indium tungsten oxide InWO₄ in P2₁/c by r2SCAN+U => In root mean square displacement (1D RMSD) at 0 K 0.033 Å, W root mean square displacement (1D RMSD) at 0 K 0.026 Å, O root mean square displacement (1D RMSD) at 0 K 0.055 Å